NiSi in Pnma, V on Si's site; GGA-PBEsol (remark: it's magnetic in only some functionals); local magnetic moment of the V defect atom, positive when parallel to the cell's total moment 1.25 μ_B